Computed values

We ran TM on tetragonal BeGeN2 (space group I-42d) and found that its hole eff. mass (directional harmonic avg.) is 0.546 m₀.
We ran rVV10 on monoclinic C3ClN (space group P21/m) (remark: doubtful) and found that its hole eff. mass (directional harmonic avg.) is 1.442 m₀.